Computed values

r²SCAN+rVV10 run on PtNi3Ge2Si2 [Amm2] (remark: doubtful: it includes the strain energy of another functional's geometry) finished: ΔHf = -0.29 eV/atom
RPBE run on KLiTi4O8 [F-43m] (remark: doubtful: it includes the strain energy of another functional's geometry) finished: ΔHf = -2.62 eV/atom
PBE run on SbNb2BiO10 [Pm] finished: ΔHf = -1.79 eV/atom
PW91 run on calcium thallium gallium nitride (CaTlGaN2) [Cm, no. 8] (remark: doubtful: it includes the strain energy of another functional's geometry) finished: ΔHf = -0.16 eV/atom
PBEsol run on Zn2NCl [P-4m2, no. 115] finished: ΔHf = -0.15 eV/atom
r2SCAN run on tantalum tungsten silicide (TaW3Si8) [Immm, no. 71] finished: ΔHf = -0.31 eV/atom
r2SCAN run on PbSi3C2Ge2 [P3m1, no. 156] (remark: doubtful: it includes the strain energy of another functional's geometry) finished: ΔHf = 0.19 eV/atom
AM05 run on Y3CF5 [P-62m, no. 189] finished: ΔHf = -2.99 eV/atom
PW91 run on Ir2Al9 intermetallic [P2_1/c, no. 14] (remark: doubtful: it includes the strain energy of another functional's geometry) finished: ΔHf = -0.53 eV/atom
PBEsol run on vanadium manganese carbide (VMn7C2) [P4/mmm, no. 123] (remark: doubtful: it includes the strain energy of another functional's geometry) finished: ΔHf = -0.02 eV/atom
PBE run on copper scandium selenide (CuScSe2) [I-42d, no. 122] finished: ΔHf = -0.98 eV/atom
PBE run on NbWCrSi6 [I4mm] finished: ΔHf = -0.37 eV/atom
LDA run on manganese iron germanide (Mn5FeGe2) [Amm2, no. 38] (remark: doubtful: it includes the strain energy of another functional's geometry) finished: ΔHf = 0.33 eV/atom
SevenNet-l3i5 (machine-learned potential) run on BST50 [P4/mmm, no. 123] finished: ΔHf = -3.11 eV/atom
MS2 run on cubic hafnia [Fm-3m, no. 225] finished: ΔHf = -3.65 eV/atom; vs measured: HfO2 (phase not stated): formation enthalpy -1114 kJ/mol (298 K)
PBE run on CoCu4 [P-1] (remark: doubtful: it includes the strain energy of another functional's geometry) finished: ΔHf = 0.15 eV/atom